First-principles data

crystal & case & method & remark & result \\
\hline
the aqueous cleavage of the B-F bond of [B(OH)2F-F]⁻ by OH⁻ & 3 further explicit waters, etchant at 1 mol/L, dissociative path & LC-ωPBE-D3(BJ)/SMD//B3LYP-D4 & this method missed its lab check; the change with temperature is unreliable; continuum solvation is poor at so high a charge & log10 k (Eyring, per bond, k in s⁻¹, 80 °C, 1 M etchant) -1.6 \\
aqueous cleavage of the B-O bond of [B(OH)3-OH]⁻ by H2O2 (keeping its O-O bond) & 1 M etchant, +3 explicit H2O, dissociative route & LC-ωPBE-D3(BJ)/SMD//B3LYP-D4 & this method missed its lab check; the change with temperature is unreliable & log10 k (Eyring, per bond, k in s⁻¹, 80 °C, 1 M etchant) 2.9 \\
aqueous cleavage of the Si-O bond of Si(CH2NH2)(OH)2-OSiH3 (a cluster model of a low-k film or a silane's monolayer) by HF & with 3 extra explicit water molecules and 1 M etchant, via an associative route & r2SCAN-D4/SMD//B3LYP-D4 & this method missed its lab check; the change with temperature is unreliable & log10 k (Eyring, per bond, k in s⁻¹, 80 °C, 1 M etchant) 5.5 \\
hydrolytic Si–N scission mediated by aqueous H$_{2}$SO$_{4}$ in a SiF$_{3}$-NHSiH$_{3}$ cluster representing silicon nitride & with 3 extra water molecules treated explicitly, 1 mol L⁻¹ preassembled etchant, via an associative pathway & PBE0-D3(BJ)/SMD//B3LYP-D4 & this method missed its lab check; the change with temperature is unreliable; rough, as its top isn't a saddle; ωB97M-V's Si-N barriers are far below those from measured etch rates & log10 of the per-bond transition state theory rate in s⁻¹ at 80 °C with 1 M preformed etchant complex 4.2; log10 of the per-bond transition state theory rate in s⁻¹ at 160 °C with 1 M preformed etchant complex 4.1 \\
aqueous reaction of NH$_{3}$ with Si(NH$_{2}$)$_{2}$(OH)–NHSiH$_{3}$ (a molecular model of silicon nitride) to cleave the Si–N linkage & with 3 extra explicit water molecules and 1 M etchant, via an associative route & r2SCAN-D4/SMD//B3LYP-D4 & this method missed its lab check; the change with temperature is unreliable; ωB97M-V's Si-N barriers are far below those from measured etch rates & log10 k (Eyring, per bond, k in s⁻¹, 80 °C, 1 M etchant) -0.5 \\
aqueous cleavage of the Si-O bond of Si(OH)-O at a corner of the prism Si6O9, on the edge between its two triangles, whose other corners bear H (a cluster model of SiO2) by water & +3 explicit H2O, pure H2O, associative & PBE0-D3(BJ)/SMD//B3LYP-D4 & this method missed its lab check; the change with temperature is unreliable & log10 of the reaction rate per bond in 1/s from the Eyring equation for pure water at 80 °C -2.5; log10 of the reaction rate per bond in 1/s from the Eyring equation for pure water at 160 °C -1.4 \\
aqueous cleavage of the Si-N bond of Si(SiH3)(NH2)2-NHSiH3 (a cluster model of silicon-rich nitride) by water (helped by H3PO4) & with 3 extra explicit water molecules and 1 M etchant, via an associative route & r2SCAN-D4/SMD//B3LYP-D4 & this method missed its lab check; the change with temperature is unreliable; probably overstates the barrier, as another protonated group would leave first; ωB97M-V's Si-N barriers are far below those from measured etch rates & log10 k (Eyring, per bond, k in s⁻¹, 80 °C, 1 M etchant) 5.8; log10 k (Eyring, per bond, k in s⁻¹, 160 °C, 1 M etchant) 6.6 \\
reaction in which HF$_{2}$⁻ cleaves the Ti–N bond of Ti(OH)$_{3}$-NHTi(OH)$_{3}$, a model fragment of an oxidised titanium nitride surface, in an aqueous medium & plus 3 explicit H2O, etchant conc. 1 M, route beginning with attachment of the incoming group to the metal & ωB97M-V/C-PCM//B3LYP-D4 & this method missed its lab check; the change with temperature is unreliable; the metal has fewer neighbors than in many solids, so may react far more easily than its film; the metal may hold too few waters; ωB97M-V's barriers on metals are below measured ones; forms with a further bridge, which can be much lower, were left out & log10 k (Eyring, per bond, k in s⁻¹, 80 °C, 1 M etchant) 8.9 \\
oxidation of the Si–Ge bond in SiGe (modeled as a Si(GeH$_{3}$)(OH)$_{2}$-GeH$_{3}$ cluster) by H$_{2}$O$_{2}$ together with F⁻ in aqueous solution & multi-step oxidation pathway, 3 extra explicit waters, 1 mol L⁻¹ pre-associated etchant & r2SCAN-D4/SMD//B3LYP-D4 & this method missed its lab check; the change with temperature is unreliable; ωB97M-V's barriers for Ge and SiGe are far above those from measured etch rates & log10 of the per-bond transition state theory rate in s⁻¹ at 80 °C with 1 M preformed etchant complex 6.9 \\
aqueous cleavage of the Si-O bond of Si(OH)3-OSi(OH)3 (a cluster model of SiO2) by water (helped by acetic acid) & with 3 extra explicit water molecules and 1 M etchant, via an associative route & PBE0-D3(BJ)/SMD//B3LYP-D4 & this method missed its lab check; the change with temperature is unreliable & log10 k (Eyring, per bond, k in s⁻¹, 80 °C, 1 M etchant) -0.7 \\
the aqueous cleavage of the Si-Ge bond of SiF3-GeH3 (a cluster model of SiGe) by HF & 3 further explicit waters, etchant at 1 mol/L, associative path & LC-ωPBE-D3(BJ)/SMD//B3LYP-D4 & this method missed its lab check; the change with temperature is unreliable; a lower path may exist; ωB97M-V's barriers for Ge and SiGe are far above those from measured etch rates & log10 k (Eyring, per bond, k in s⁻¹, 80 °C, 1 M etchant) -4.5 \\
aqueous cleavage of the Si-O bond of Si(OH)2-O in the ring Si(OH)2O(Si(OH)2O)3 (a cluster model of SiO2) by HF with H3O⁺ & with 3 extra water molecules treated explicitly, 1 mol L⁻¹ preassembled etchant, via an associative pathway & PBE0-D3(BJ)/SMD//B3LYP-D4 & this method missed its lab check; the change with temperature is unreliable & log10 of the per-bond transition state theory rate in s⁻¹ at 80 °C with 1 M preformed etchant complex 4.3 \\
the aqueous cleavage of the Si-N bond of Si(NHSiH3)2(OH)-NHSiH3 (a cluster model of silicon nitride) by F⁻ with NH4⁺ & 3 further explicit waters, etchant at 1 mol/L, its parts already together, associative path & PBE0-D3(BJ)/SMD//B3LYP-D4 & this method missed its lab check; the change with temperature is unreliable; a lower path may exist; ωB97M-V's Si-N barriers are far below those from measured etch rates & log10 of the per-bond transition state theory rate in s⁻¹ at 80 °C with 1 M preformed etchant complex -1.4 \\
Ge-Ge oxidation in Ge(SiH$_{3}$)$_{2}$(OH)-GeH$_{3}$ (SiGe model cluster) by H$_{2}$O$_{2}$(aq) & microsolvated by 3 additional waters, 1 mol/L etchant, concerted oxidation & PBE0-D3(BJ)/SMD//B3LYP-D4 & this method missed its lab check; the change with temperature is unreliable; B3LYP-D4 and ωB97M-V disagree, so the saddle may be misplaced; ωB97M-V's barriers for Ge and SiGe are far above those from measured etch rates & log10 k (Eyring, per bond, k in s⁻¹, 80 °C, 1 M etchant) -9.0 \\
the aqueous cleavage of the Si-Cl bond of SiCl2(OH)-Cl by HF & 3 further explicit waters, etchant at 1 mol/L, associative path & LC-ωPBE-D3(BJ)/SMD//B3LYP-D4 & this method missed its lab check; the change with temperature is unreliable & log10 k (Eyring, per bond, k in s⁻¹, 80 °C, 1 M etchant) 4.1 \\
Ga–P bond cleavage in Ga(OH)$_{2}$(H$_{2}$O)-PH$_{2}$ (a cluster model of GaP) by OH⁻ in aqueous solution & hydrolysis in 1 M etchant with 4 extra explicit solvent waters & LC-ωPBE-D3(BJ)/SMD//B3LYP-D4 & this method missed its lab check; the change with temperature is unreliable; the vibrations don't confirm a saddle; the metal has fewer neighbors than in many solids, so may react far more easily than its film; the metal may hold too few waters; ωB97M-V's barriers on metals are below measured ones & log10 k (Eyring, per bond, k in s⁻¹, 80 °C, 1 M etchant) -0.7 \\
Si–N bond cleavage by F⁻ in the silicon nitride cluster model Si(OH)$_{3}$-NHSiH$_{3}$ in aqueous solution & 1 further explicit water, etchant at 1 mol/L, associative path & PBE0-D3(BJ)/SMD//B3LYP-D4 & this method missed its lab check; the change with temperature is unreliable; with so few waters the separated reactants lie too high, so the etchant seems too reactive; ωB97M-V's Si-N barriers are far below those from measured etch rates & log10 k (Eyring, per bond, k in s⁻¹, 80 °C, 1 M etchant) 5.0 \\
wet-etch step in which aqueous H$_{2}$O$_{2}$ breaks the Ge-O bond of the GeO$_{2}$ cluster model GeCl$_{2}$(OH)-OGeH$_{3}$ while keeping its own O-O bond & with 3 extra explicit water molecules and 1 M etchant, via an associative route & LC-ωPBE-D3(BJ)/SMD//B3LYP-D4 & this method missed its lab check; the change with temperature is unreliable & log10 k (Eyring, per bond, k in s⁻¹, 80 °C, 1 M etchant) 2.0 \\
aqueous-phase reaction of HF plus HCl with the low-k SiCOH model cluster Si(CH$_{3}$)$_{3}$–OSiH$_{3}$ that breaks the Si–O bond & 1 M pre-complexed etchant, +3 explicit H2O, direct reaction, no adduct formed & LC-ωPBE-D3(BJ)/SMD//B3LYP-D4 & this method missed its lab check; the change with temperature is unreliable & log10 of the per-bond transition state theory rate in s⁻¹ at 80 °C with 1 M preformed etchant complex -1.0 \\
oxidative reaction of CH3C(O)OOH with the Si–Si linkage of the silicon model cluster SiH$_{2}$(OH)–SiH(SiH$_{3}$)$_{2}$ in aqueous medium & extra explicit H2O: 3, etchant: 1 mol/L, reaction type: multistep oxidation & LC-ωPBE-D3(BJ)/SMD//B3LYP-D4 & this method missed its lab check; the change with temperature is unreliable & log10 k (Eyring, per bond, k in s⁻¹, 80 °C, 1 M etchant) -3.4 \\
the aqueous oxidation of the In-Sb bond of InCl2(H2O)-SbH2 (a cluster model of InSb) by H2O2 & 3 further explicit waters, etchant at 1 mol/L, multistep oxidation & PBE0-D3(BJ)/SMD//B3LYP-D4 & this method missed its lab check; the change with temperature is unreliable; B3LYP-D4 and ωB97M-V disagree, so the saddle may be misplaced; the metal has fewer neighbors than in many solids, so may react far more easily than its film; the metal may hold too few waters; ωB97M-V's barriers on metals are below measured ones & log10 k (Eyring, per bond, k in s⁻¹, 80 °C, 1 M etchant) -2.3 \\
acid-hydrolytic rupture of the Si–N linkage of Si(NH$_{2}$)$_{3}$-NHSi(NH$_{2}$)$_{3}$ (a molecular model of silicon nitride) by H$_{3}$O⁺ in aqueous media & with 3 extra explicit water molecules and 1 M etchant, via an associative route & ωB97M-V/C-PCM//B3LYP-D4 & this method missed its lab check; the change with temperature is unreliable; probably overstates the barrier, as another protonated group would leave first; another path, with a much lower barrier, may be taken instead; ωB97M-V's Si-N barriers are far below those from measured etch rates & log10 k (Eyring, per bond, k in s⁻¹, 80 °C, 1 M etchant) 4.2; log10 k (Eyring, per bond, k in s⁻¹, 160 °C, 1 M etchant) 6.0 \\
Hf–O bond cleavage in the hafnium silicate cluster model Hf(OH)$_{3}$–OSi(OH)$_{3}$ by HF with H$_{3}$O⁺ in aqueous solution & reactants plus 3 explicit H2O, preformed etchant complex conc. 1 M, incoming group attaches to the metal first & LC-ωPBE-D3(BJ)/SMD//B3LYP-D4 & this method missed its lab check; the change with temperature is unreliable; the metal has fewer neighbors than in many solids, so may react far more easily than its film; the metal may hold too few waters; ωB97M-V's barriers on metals are below measured ones; forms with a further bridge, which can be much lower, were left out & log10 of the per-bond transition state theory rate in s⁻¹ at 80 °C with 1 M preformed etchant complex 2.8 \\
aqueous oxidation of the Si-Si bond of SiH-Si across the dimer of a nine-atom cage cut from Si(100) and capped with H (a cluster model of silicon) by HO2⁻ & extra explicit H2O: 3, etchant: 1 mol/L, reaction type: multistep oxidation & PBE0-D3(BJ)/SMD//B3LYP-D4 & this method missed its lab check; the change with temperature is unreliable & log10 k (Eyring, per bond, k in s⁻¹, 80 °C, 1 M etchant) 5.8 \\